DFT results

Crystal  Space group  System  Functional  Remark  Result
Au3Ta  P-6m2  -  r2SCAN meta-GGA  -  resistivity from phonons at 300 K (in the basal plane) 13.35 μΩ cm; resistivity from phonons at 300 K (along c) 25.16 μΩ cm; electron-phonon coupling constant λ 0.462; electrons' mean free path at 300 K 8.035 nm
NiHfSi  P4/nmm  -  DFT (PBEsol)  -  density of states within about 0.2 eV of the Fermi level 0.507 states/eV per atom; shear modulus (Hill average) 101.8 GPa; Young's modulus (Hill average) 256.5 GPa; elastic constant C11 280.0 GPa; elastic constant C12 106.2 GPa; elastic constant C13 124.5 GPa
MgCdAsO4F  C2/c  -  DFT (PBEsol)  -  mean electron effective mass 0.33 electron masses
Cu2Ni  I4/mmm  -  BEEF-vdW  -  volume 11.8 Å³ per atom
TiSn2Te6  R-3  -  rVV10  doubtful: it relaxed to a cell whose proportions differ from the given one's by over 8%  density of states within about 0.2 eV of the Fermi level 0.785 states/eV per atom; shear modulus (Hill average) 8.20 GPa; Young's modulus (Hill average) 22.96 GPa; elastic constant C11 62.76 GPa; elastic constant C12 26.43 GPa; elastic constant C13 31.16 GPa
Ag2Mg2Sr2Si3Ge  C2  -  rev-vdW-DF2  doubtful: it includes the strain energy of another functional's geometry  formation energy -0.40 eV per atom
ZnAl2GeO6  P-3m1  -  r2SCAN+D3(BJ)-ATM  -  formation energy -2.35 eV per atom
GaV4Ge  P4/mmm  -1% (001) biaxial strain  r2SCAN meta-GGA  -  strain normal to the (001) plane 0.754 %
GeSi3  Cmcm  -  r2SCAN0  -  calculated smallest direct gap 1.900 eV
RhW  P4/nmm  -  PET-OMAD-S (machine-learned potential)  -  formation energy -0.05 eV per atom
ZnAgNi2  Fm-3m  at 16 GPa  r2SCAN meta-GGA  doubtful  mean Fermi velocity 6.467 10⁵ m/s
ZnHg4S3Se2  R3m  at the lattice parameters of Cd4ZnS3Se2  DFT (PBEsol)  -  calculated band gap 0.00 eV